Calculated properties

formula & space group & theory & result & lab value \\
\hline
trigonal AlGeTa & #153 & r2SCAN meta-GGA & density 9.64 g/cc; energy relative to competing phases 48 meV atom⁻¹; cohesive energy 5.41 eV/atom; DOS at EF 0.35 per eV per atom & - \\
orthorhombic Mg3O7Ru2 & #36 & r2SCAN meta-GGA & density 5.21 g/cc; energy relative to competing phases 83 meV atom⁻¹; cohesive energy 5.13 eV/atom & - \\
Sc7Ni3 & P63mc & r2SCAN meta-GGA & density 4.09 g/cc; energy relative to competing phases 44 meV atom⁻¹; cohesive energy 4.46 eV/atom; DOS at EF 1.30 per eV per atom & - \\
Cs4OsO4 & C2/m & r2SCAN meta-GGA & density 5.82 g/cc; energy relative to competing phases -48 meV atom⁻¹; cohesive energy 3.88 eV/atom & - \\
IrTe2 & C2/m & r2SCAN meta-GGA & density 10.21 g/cc; energy relative to competing phases -58 meV atom⁻¹; cohesive energy 4.23 eV/atom; DOS at EF 0.17 per eV per atom & IrTe2 (P-3m1): density = 10.3 g/cm³ (X-ray density) \\
tetragonal CZTSe & #121 & DFT (PBEsol) & density 5.75 g/cc; energy relative to competing phases 16 meV atom⁻¹; DOS at EF 0.03 per eV per atom & density = 5.67 g/cm³ (stannite, 298 K) \\
hexagonal aluminum monoxycarbide & #186 & r2SCAN+rVV10 & density 3.46 g/cc; energy relative to competing phases 78 meV atom⁻¹; cohesive energy 5.97 eV/atom & Al2CO (wurtzite, P63mc): density = 3.09 g/cm³ (X-ray density) \\
monoclinic In2Se4Te & #12 & r2SCAN+rVV10 & density 5.57 g/cc; energy relative to competing phases 16 meV atom⁻¹; cohesive energy 3.13 eV/atom & - \\
orthorhombic Au3Rb2 & #71 & r2SCAN meta-GGA & density 8.68 g/cc; energy relative to competing phases -23 meV atom⁻¹; cohesive energy 2.69 eV/atom; DOS at EF 0.19 per eV per atom & - \\
orthorhombic CaIrNi & #74 & r2SCAN meta-GGA & density 9.86 g/cc; energy relative to competing phases 20 meV atom⁻¹; cohesive energy 5.01 eV/atom; DOS at EF 0.65 per eV per atom & - \\
triclinic O13Sr5Ti5 & #2 & r2SCAN meta-GGA & density 4.89 g/cc; energy relative to competing phases 57 meV atom⁻¹; cohesive energy 6.24 eV/atom; DOS at EF 0.20 per eV per atom & - \\
triclinic Ca12IrO32V7 & #1 & r2SCAN meta-GGA & density 3.85 g/cc; energy relative to competing phases 21 meV atom⁻¹; cohesive energy 5.92 eV/atom & - \\
tetragonal BTa4Zn & #124 & DFT (PBEsol) & density 14.96 g/cc; energy relative to competing phases 13 meV atom⁻¹; DOS at EF 0.54 per eV per atom & - \\
triclinic Sc2Si3 & #2 & r2SCAN meta-GGA & density 3.37 g/cc; energy relative to competing phases 74 meV atom⁻¹; cohesive energy 5.03 eV/atom; DOS at EF 0.43 per eV per atom & - \\
orthorhombic Lu3Si4 & #71 & r2SCAN meta-GGA & density 8.00 g/cc; energy relative to competing phases 16 meV atom⁻¹; cohesive energy 5.23 eV/atom; DOS at EF 0.27 per eV per atom & - \\
Mo3Al2C & P4132 & DFT (PBEsol) & density 7.41 g/cc; energy relative to competing phases 53 meV atom⁻¹; DOS at EF 0.64 per eV per atom & - \\
monoclinic beryllium diphosphide & #15 & r2SCAN meta-GGA & density 2.48 g/cc; energy relative to competing phases -213 meV atom⁻¹; cohesive energy 3.93 eV/atom & BeP2 (phase not stated): density = 2.49 g/cm³ \\
Ti2CdC & P63/mmc & DFT (PBEsol) & density 6.28 g/cc; energy relative to competing phases 18 meV atom⁻¹; DOS at EF 0.56 per eV per atom & - \\
orthorhombic S2Sb2Te & #62 & r2SCAN+rVV10 & density 5.23 g/cc; energy relative to competing phases 34 meV atom⁻¹; cohesive energy 3.07 eV/atom & - \\
Ca7ZnSc16Se32 & C2/m & r2SCAN meta-GGA & density 4.24 g/cc; energy relative to competing phases 31 meV atom⁻¹; cohesive energy 4.87 eV/atom & - \\
OsPdSb6 & C2/m & r2SCAN meta-GGA & density 8.26 g/cc; energy relative to competing phases -54 meV atom⁻¹; cohesive energy 3.64 eV/atom; DOS at EF 0.01 per eV per atom & - \\
Au2Sb3 & P63/mmc & r2SCAN+D4 & density 10.02 g/cc; energy relative to competing phases 123 meV atom⁻¹; DOS at EF 0.51 per eV per atom & - \\
CsSb3O8 & C2/c & r2SCAN meta-GGA & density 4.62 g/cc; energy relative to competing phases 84 meV atom⁻¹; cohesive energy 4.11 eV/atom & - \\
tetragonal Ga15In16Sb32W & #119 & r2SCAN+rVV10 & density 5.73 g/cc; energy relative to competing phases 71 meV atom⁻¹; cohesive energy 3.03 eV/atom; DOS at EF 0.01 per eV per atom & - \\